DFT results

| crystal | symmetry | case | method | average volume per atom [Å^3/atom] |
|---|---|---|---|---|
| hexagonal ordered W0.5Mo0.5Co3 | P-6m2, hexagonal | +1% biaxial strain in the (0001) plane | EAM (force field) | 12.3 |